Computed values

alpha-quartz germanium dioxide in No. 152, F atom occupying an O lattice site neighboring a Si atom occupying a Ge lattice site, charge 0, spin 1/2, about C1 symmetry / PBEsol on HSE06 geometries (remark: this charge is never the stable one) / spin population summed over all F atoms: 0.09 electrons / spin population summed over all Ge atoms: 0.47 electrons / spin population summed over all O atoms: 0.44 electrons / spin population summed over all Si atoms: 0.00 electrons
bixbyite In2O3 in Ia-3, F on O's site next to Zn on In's site, charge +1, spin 1/2, on the In site with 6 O at a mean 2.19 Å, about C1 symmetry / HSE / spin population summed over all F atoms: 0.00 electrons / spin population summed over all In atoms: -0.03 electrons / spin population summed over all O atoms: 1.01 electrons / spin population summed over all Zn atoms: 0.01 electrons
zirconium silicate in No. 141, F atom occupying an O lattice site neighboring a H interstitial, charge +1, spin 1/2, about C1 symmetry / DD-PBE0 on HSE06 geometries (remark: this charge is never the stable one) / spin population summed over all F atoms: 0.04 electrons / spin population summed over all H atoms: 0.01 electrons / spin population summed over all O atoms: 0.19 electrons / spin population summed over all Si atoms: 0.02 electrons / spin population summed over all Zr atoms: 0.75 electrons
cubic yttrium oxide, F atom occupying an O lattice site neighboring a vacant Y site, charge -1, spin 1/2, on the Y site with 6 O at a mean 2.28 Å, about C1 symmetry / HSE (remark: this charge is never the stable one) / spin population summed over all F atoms: 0.00 electrons / spin population summed over all O atoms: 1.02 electrons / spin population summed over all Y atoms: -0.02 electrons
m-hafnium oxide, F atom occupying an O lattice site neighboring a Nb atom occupying a Hf lattice site, charge 0, spin 1, on the O site with 3 Hf at a mean 2.08 Å, about C1 symmetry / HSE / spin population summed over all F atoms: 0.06 electrons / spin population summed over all Hf atoms: 0.07 electrons / spin population summed over all Nb atoms: 1.52 electrons / spin population summed over all O atoms: 0.36 electrons